HSE06 with spin-orbit coupling run on NaSrMgBiSe (P4/nmm) finished: HSE06 direct–fundamental gap difference including SOC = 0.00 eV, E_g(HSE06) − E_g(HSE06+SOC) = 0.51 eV
HSE06 with spin-orbit coupling run on Cs2Ag2CdAs2 (C2/m, monoclinic) finished: HSE06 direct–fundamental gap difference including SOC = 0.00 eV, E_g(HSE06) − E_g(HSE06+SOC) = 0.00 eV
HSE06 with spin-orbit coupling run on KZnP (P63/mmc) finished: HSE06 direct–fundamental gap difference including SOC = 0.00 eV, E_g(HSE06) − E_g(HSE06+SOC) = 0.02 eV
HSE06 with spin-orbit coupling run on BaW2P2Se2 (Pmm2, orthorhombic) finished: HSE06 direct–fundamental gap difference including SOC = 0.08 eV, E_g(HSE06) − E_g(HSE06+SOC) = 0.08 eV